Compound	Case	Method	Remark	⁷¹Ga quadrupole coupling C_Q (eQV_zz/h) [MHz]
non-crystalline In–Ga–Zn oxide with [In]:[Ga]:[Zn] = 2:3:1	Ga atom (bonded to 5 O at 1.84 to 2.34 Å), quenched sample no. 3, free of defects	LAK on r2SCAN geometries	such values missed their lab check; a learned potential made the glass	-5.7